{"compound": "NbRu₃Ta", "space_group": "No. 65", "method": "PBEsol", "volume [Å³/atom]": 15.3}
{"compound": "BiPbRb", "space_group": "No. 186", "system": "+1% isotropic strain within the (11-20) plane", "method": "HSE06", "volume [Å³/atom]": 43.6}
{"compound": "Bi₂Ge₂O₇", "space_group": "No. 227", "system": "uniaxial strain ε = +2.4% along [001]", "method": "r²SCAN", "volume [Å³/atom]": 12.1}
{"compound": "CsMnVF6", "space_group": "P-31c", "method": "r²SCAN", "volume [Å³/atom]": 18.7}
{"compound": "GeSiY", "space_group": "No. 63", "method": "r²SCAN", "volume [Å³/atom]": 20.9}
{"compound": "CoMnSb₂Ti₂", "space_group": "No. 160", "method": "SevenNet-0 (machine-learned potential)", "volume [Å³/atom]": 16.9}
{"compound": "CdFr₄P₂", "space_group": "No. 166", "method": "PET-MAD-S 1.6 (machine-learned potential)", "volume [Å³/atom]": 45.8}
{"compound": "N₈Sc₃Ti₅", "space_group": "No. 166", "system": "uniaxial strain ε = -2% along [1-100]", "method": "r²SCAN", "volume [Å³/atom]": 10.0}